Simulation summary

We ran r2SCAN+rVV10 on the reaction SiH2Cl* + H* → SiH2* + HCl(g) (elimination from an adsorbed fragment; the group's Cl leaves with the other site's H, and its Si atom bonds to that site) at neighbouring atoms of two dimers in one row (Si-SiH2Cl and Si-H) on otherwise H-covered Si(001) with a (2×1) reconstruction (periodic surface cell, 2.36 nm²) and found that its Si-Si bond length of the newly formed bond in the product is 2.41 Å.